Simulation summary

We ran DFT-PBEsol on the point defect v_Ge× in A15 niobium-germanium in No. 223 (supercell size: 32 atoms) and found that its average outward displacement of the defect's nearest neighbors is 0.021 Å and its largest atomic shift in the host crystal is 0.025 Å. We ran DFT-HSE06 on a neutral Sn vacancy (site 1 of 2) in Sn3GeO8 in Immm (24-atom cell) and found that its theoretical HOMO-LUMO energy gap ΔEHL is 0.416 eV, its M_tot per cell is 4 μB and its maximum spin magnetic moment on a single atom is 0.593 μB. We ran DFT-PBEsol on the point defect B_C in Ge₃C in No. 115 (1-in-8 replacement) and found that its lattice parameter a is 3.601 Å, its length of lattice vector c is 10.47 Å, its average distance from the dopant site to its 4 nearest neighbors is 2.110 Å and its change in cell volume per atom is 0.638 %. When iron diboride(100) surface in No. 62 (film thickness 7.2 Å) is calculated with DFT-r2SCAN, the WF is 5.21 eV.